Compound & Space group & Case & Theory & Remark & Result & measured \\
\hline
AlTaO$_4$ (aluminum tantalate) & - & (001)-oriented slab, thickness ~10 Å, Te replacing the outermost O atoms & DFT-LDA & - & calculated smallest direct gap 0.332 eV & - \\
NiPdSi$_2$ & P2$_1$/m & - & r2SCAN meta-GGA & - & ΔH$_f$ -0.47 eV per atom & - \\
Ge$_2$Si$_6$VW$_3$ & C2/m & gallium-on-silicon substitution (Ga$_\text{Si}$) (next to 1 Ge, 4 Si, 3 V and 2 W), 1 in every 18 substituted & r2SCAN meta-GGA & doubtful: it includes the strain energy of another functional's geometry & substitution energy 0.54 eV & - \\
φ-AgIn$_2$ & I4/mcm & neutral interstitial indium (In$_\text{i}$), 24 atoms/cell & r2SCAN meta-GGA & - & density of electronic states g(E) within roughly 0.4 eV on either side of the Fermi level 0.343 states/eV per atom & - \\
SnO$_2$ (tin dioxide) & - & (100)-oriented slab, ~11 Å thick & HSE06 hybrid DFT & - & calculated energy gap 2.11 eV & - \\
ZrB$_{12}$ (zirconium dodecaboride) & Fm$\bar{3}$m & (001) surface, 3.7 Å thick & DFT-LDA & - & surface energy γ 4.11 J/m2 & - \\
Ag$_2$AlInSe$_4$ & I$\bar{4}$ & (100) surface, 12.0 Å thick & DFT (PBEsol) & - & nearest-neighbor distance averaged over all atoms 2.446 Å; slab thickness between the outermost nuclei 12.42 Å; shortest interatomic distance 2.273 Å & - \\
B35 iron germanide & - & (10$\bar{1}$0) surface, 15.8 Å thick & DFT (PBE) & - & magnetic moment per atom 0.77 Bohr magnetons per atom & - \\
Ba$_4$Sr & I4/m & (100) surface, 10.8 Å thick & r2SCAN meta-GGA & - & density of electronic states g(E) within roughly 0.2 eV on either side of the Fermi level 1.224 states/eV per atom & - \\
C$_3$Ge$_3$Si$_5$Sn & P3m1 & - & SevenNet-l3i5 (machine-learned potential) & - & elastic modulus C$_{44}$ 31.76 GPa & - \\
YInO$_3$ (yttrium indium oxide) & R32 & neutral missing yttrium atom (v$_\text{Y}$), 30 atoms/cell & WC & - & net spin magnetic moment per cell 3 μB; maximum local spin moment 0.709 μB & - \\
CuO (cupric oxide) & P4$_2$/mmc & (101) surface, 7.6 Å thick & PBE+D3(BJ) & - & density of electronic states g(E) within roughly 0.2 eV on either side of the Fermi level 0.679 states/eV per atom & - \\
NbSiC2 & P3m1 & neutral Nb vacancy (site 2 of 2), 32-atom cell, from the pure elements & PET-OMat-S (machine-learned potential) & - & E$_f$ 3.41 eV & - \\
C$_3$NV$_4$ & Pm$\bar{3}$m & neutral missing vanadium atom (Va$_\text{V}$) (next to 4 C and 2 N), supercell size: 32 atoms, reference: pure elements & MACE-MPA-0 (machine-learned potential) & - & E$_f$ 3.57 eV & - \\
CoMoNiSi$_3$ & R3m & - & PET-OMat-S (machine-learned potential) & - & G$_{VRH}$ 63.35 GPa; modulus of elasticity (Hill average) 169.0 GPa; elastic modulus C$_{11}$ 239.6 GPa; elastic modulus C$_{12}$ 117.2 GPa; elastic modulus C$_{13}$ 140.1 GPa; elastic modulus C$_{33}$ 260.8 GPa & - \\
Li$_2$CuO$_2$ (lithium cuprate) & Immm & - & DFT (PBE) & - & maximum local spin moment 0.547 μB & ordered moment = 0.92 μB (for Cu, very low temperature) \\